DFT results

* Hf5TiN6 (C2/m), (131) surface, ending in Hf5TiN6 over Hf5TiN6: r²SCAN outward displacement of the outermost Hf atoms relative to the slab centre -0.10 Å, outward displacement of the outermost N atoms relative to the slab centre 0.07 Å, outward displacement of the outermost Ti atoms relative to the slab centre -0.21 Å
* BaSc2Bi2S (P4/mmm), (101) surface, ending in half a plane of ScS over Bi: r²SCAN+rVV10 outward displacement of the outermost Sc atoms relative to the slab centre -0.32 Å, outward displacement of the outermost S atoms relative to the slab centre -0.05 Å
* tetragonal In2GeSe (101) surface (I-42d), top layer a half-occupied layer of In, then Se: r²SCAN+rVV10 outward displacement of the outermost In atoms relative to the slab centre -0.53 Å
* orthorhombic BaCu2S2 (210) surface, top layer Cu, then Cu and Ba: r²SCAN outward displacement of the outermost Cu atoms relative to the slab centre -0.73 Å
* orthorhombic Ca(N3)2 (010) surface (Fddd), top layer 2 N, then CaN2: r²SCAN outward displacement of the outermost N atoms relative to the slab centre -0.08 Å
* orthorhombic Ca3Cu4Si4 (114) surface (Immm), top layer Si, then Si and CaCu: r²SCAN outward displacement of the outermost Si atoms relative to the slab centre -0.15 Å
* trigonal SrMg5P4 (10-12) surface (P-3m1), top layer Mg, then Mg and P: r²SCAN outward displacement of the outermost Mg atoms relative to the slab centre -0.27 Å
* orthorhombic MnSiN2 (100) surface (Pna2_1), top layer N, then MnSi: r²SCAN outward displacement of the outermost N atoms relative to the slab centre -0.06 Å
* hexagonal GdRh3B2 (0001) surface (P6/mmm), top layer a half-occupied layer of Rh, then GdB2: r²SCAN outward displacement of the outermost Rh atoms relative to the slab centre -0.34 Å
* orthorhombic BaCo(SeO3)2 (100) surface (Pnma), top layer SeO2, then O: r²SCAN+U outward displacement of the outermost Se atoms relative to the slab centre 0.09 Å
* Pd5InSe (P4/mmm), (101) surface, ending in half a plane of Pd over Pd and Pd: r²SCAN outward displacement of the outermost Pd atoms relative to the slab centre -0.36 Å
* hexagonal LaNiIn (10-10) surface (P-62m), top layer La, then Ni: r²SCAN outward displacement of the outermost La atoms relative to the slab centre -0.22 Å